Computed values

According to r²SCAN, Zn2SeS (space group P3m1, #156) (at 300 K) has an a-axis lattice thermal conductivity of 18 W/mK, a phonon thermal conductivity along b of 18 W/mK and a κph ∥ c of 18 W/mK.
According to r2SCAN+rVV10, HgZnSe2 (space group P-4m2, #115) (at 300 K) has a lattice contribution to the thermal conductivity along a within one grain of size 100 nm of 1.5 W/mK, a κL ∥ b (within one 100 nm grain) of 1.5 W/mK and a κL ∥ c (within one 100 nm grain) of 0.70 W/mK.